Computed values

Ni13O16Rh2 in R-3m by r²SCAN+U -> shear modulus 94 GPa, Young's modulus 244 GPa
LaO6SbTi in P2/c by DFT-r2SCAN -> shear modulus 53 GPa, Young's modulus 141 GPa
Fe5Ga2Mn5 in C2/m by DFT-r2SCAN -> shear modulus 55 GPa, Young's modulus 144 GPa
AsCaGe16Mg15N31 in P1 by DFT-r2SCAN -> shear modulus 85 GPa, Young's modulus 216 GPa
Ge23Hg4 in Pm-3n by r²SCAN+rVV10 -> shear modulus 49 GPa, Young's modulus 118 GPa
Sc2Se2Te in Immm by r²SCAN+rVV10 -> shear modulus 32 GPa, Young's modulus 79 GPa
Ba7Ru8O32 in P-4 by DFT-r2SCAN -> shear modulus 16 GPa, Young's modulus 43 GPa
CuZn3S4 in I-42m by DFT-r2SCAN -> shear modulus 27 GPa, Young's modulus 73 GPa
Mg23Y6 in Fm-3m by DFT-r2SCAN -> shear modulus 23 GPa, Young's modulus 59 GPa
Y2Bi4O8Te in I4/mmm by r²SCAN+rVV10 -> shear modulus 33 GPa, Young's modulus 84 GPa
CdSeS in P213 by r²SCAN+rVV10 -> shear modulus 25 GPa, Young's modulus 66 GPa
Co3PdPt2 in P63/mcm by DFT-r2SCAN -> shear modulus 74 GPa, Young's modulus 196 GPa
Fe2NiSb2 in C2/m by DFT-r2SCAN -> shear modulus 42 GPa, Young's modulus 109 GPa
C6O11S in P21 by r²SCAN+rVV10 -> shear modulus 4 GPa, Young's modulus 11 GPa
rock-salt SnSe in Fm-3m by DFT-PBEsol -> shear modulus 32 GPa, Young's modulus 81 GPa; vs lab value: SnSe (α, Pnma): shear modulus 16 GPa, Young's modulus 39 GPa
H6K3O6Yb in C2/c by DFT-r2SCAN -> shear modulus 13 GPa, Young's modulus 34 GPa